Calculated properties

La<sub>4</sub>Y<sub>2</sub>SnSiC<sub>2</sub> (I4/mmm) by WC (remark: doubtful: it includes the strain energy of another functional's geometry) → energy relative to the composition-weighted average of Y<sub>6</sub>SnSiC<sub>2</sub> and La<sub>6</sub>SnSiC<sub>2</sub> in their Fm-3m forms 32.24 meV atom⁻¹